We ran r2SCAN on the recoil ejection of HfCl from the surface of aminated monoclinic HfO2(001), with 3.8 bridging NH2 and 3.8 bridging OH per nm², then modified (NH2 replaced by Cl: 3.8 per nm²) (kick along the outward normal to the group HfCl as a whole with ligands that it shared with its neighbours, which has 5 Hf-O and 1 Cl-Hf bonds to the surface and whose Hf lies 2.26 Å below the highest atom, 1.06 nm² cell at 0 K) (remark: not checked against measurements) and found that its frozen-fragment dissociation energy for loss of neutral HfCl is 19.98 eV.
When the recoil ejection of Cu from the surface of clean Cu(111) surface after addition of 9.1 H/nm² (surface-normal outward recoil, Cu with 9 Cu-Cu / 2 Cu-H bonds to the surface, 0.93 Å below the topmost atom, lateral cell 0.66 nm², 0 K) is calculated with r2SCAN (remark: this method missed its lab check on differences between elements' cohesive energies), the energy cost of removing a neutral copper atom with all atomic positions fixed is 4.99 eV.
We ran r2SCAN on the recoil ejection of Br from the surface of clean Al(111) surface after addition of 3.6 Br/nm² (Br recoil perpendicular to and away from the surface, outermost site, 1 Br–Al surface bond, cell area 0.83 nm², 0 K) (remark: this method missed its lab check on differences between elements' cohesive energies) and found that its energy cost of removing a neutral bromine atom with all atomic positions fixed is 3.06 eV.
When the recoil ejection of Zn from the surface of bare zinc-blende ZnS(110) (zinc at a depth of 0.56 Å from the slab's highest atom, attached through 3 Zn–S bonds, recoiling perpendicularly outward, 0 K, 1.22 nm² cell) is calculated with r²SCAN+rVV10 on r²SCAN geometries (remark: not checked against measurements), the energy cost of removing a neutral zinc atom with all atomic positions fixed is 5.55 eV.
We ran RPBE on r²SCAN geometries on the recoil ejection of H from the surface of (2×1)-reconstructed Si(100) surface with one H per dimer atom, to which 2.5 HF per nm² are then added (H bonded to 1 surface Si atom and 0.31 Å lower than the highest atom, initial velocity along the outward normal, 1.18 nm² supercell, T = 0 K) (remark: the same calculation in r2SCAN missed its lab check on differences between elements' cohesive energies) and found that its energy cost of removing a neutral hydrogen atom with all atomic positions fixed is 3.34 eV.
We ran RPBE on r²SCAN geometries on the recoil ejection of Sr from the surface of bare tetragonal SrTiO3(001), SrO-ended (strontium at a depth of 0.19 Å from the slab's highest atom, attached through 8 Sr–O bonds, recoiling perpendicularly outward, 0 K, 1.21 nm² cell) (remark: not checked against measurements) and found that its energy cost of removing a neutral strontium atom with all atomic positions fixed is 9.10 eV.
We ran RPBE on r²SCAN geometries on the recoil ejection of Si(NH2) from the surface of amorphous Si$_2$N$_2$O terminated by 1.7 NH$_2$, 3.4 OH and 3.4 NH per nm² (kick away from the surface along its normal, on Si(NH$_2$) as a whole, 2 Si-O and 1 Si-N anchoring bonds, Si 2.33 Å below the topmost atom, 1.18 nm² cell, 0 K) (remark: not checked against measurements; a learned potential made the glass) and found that its frozen-fragment dissociation energy for loss of neutral Si(NH$_2$) is 12.83 eV.
We ran RPBE on r²SCAN geometries on the recoil ejection of H from the surface of H-terminated Ge(100)-(2×1) (one H per dimer atom) (PKA: outermost H, H-Ge bonds to the surface: 1, polar angle 50° from the outward normal, random unblocked azimuth, 1.28 nm² cell, 0 K) (remark: the same calculation in r2SCAN missed its lab check on differences between elements' cohesive energies) and found that its energy cost of removing a neutral hydrogen atom with all atomic positions fixed is 2.95 eV.